zinc-blende gallium nitride (F-43m, cubic) by GW (G₀W₀@PBE) → calculated minimum direct energy gap 2.313 eV [experiment: band gap 3.3 eV (zincblende, 0 K)]
Zr2PbCaO6 (P4/mmm, tetragonal) by DFT (PBE) (remark: doubtful: it includes the strain energy of another functional's geometry) → ΔHf -2.8 eV per atom
RuMnO3 (R3c, rhombohedral), biaxially strained by +1% in the (0001) plane by DFT (PBE) → magnetization M 0.6 μB/atom
ordered PbSe0.5Te0.5 (P4/mmm, tetragonal), under an applied pressure of 1.5 GPa by DFT (PBEsol) → V/N 30 Å3/atom
Nb2W2S7Se (P3m1), +3% uniaxial strain along [1-100], other dimensions held by PBE+D3(BJ) → ⟨dNN⟩ 2.450 angstrom, min. Se–1NN distance 2.578 angstrom, maximum distance from Se to its first-shell neighbors 2.593 angstrom
TiSiCSn (Pmm2, orthorhombic) by DFT (PBE) → ΔHf 0.4 eV per atom
wurtzite magnesium selenide (P63mc, hexagonal) by DFT (PBEsol) → density 3.280 g/cm^3, ⟨dNN⟩ 2.569 angstrom, unit-cell edge length a 4.220 angstrom, lattice parameter c 6.781 angstrom, average distance from the Se site to its 4 nearest neighbors 2.571 angstrom [experiment: a = 4.145, c = 6.723 Å (hexagonal); MgSe (phase not stated): density 4.21 g/cm³]
beta-diniobium nitride by DFT (PBEsol) → V/N 13 Å3/atom
W3NbSe8 (Imm2, orthorhombic) by GFN1-xTB (tight binding) → compression modulus 54 GPa
Zr2SrBaO6 (Amm2, orthorhombic), uniaxial ε_[001] = +2.4%, ε⊥ = 0 by HSE06 hybrid DFT → calculated minimum direct energy gap 5.120 eV
MoTaC2 (P4/mmm, tetragonal) by PET-OMat-S (machine-learned potential) (remark: without LO-TO splitting) → top zone-centre optical mode 563 cm⁻¹
2H-SnS2 (P-3m1), -2.4% biaxial strain in the (0001) plane, other dimensions held by PBE+D3(BJ) → εs 15 [experiment: unstrained SnS2 (P-3m1): static permittivity 17.8 (in the basal plane, infrared reflectivity)]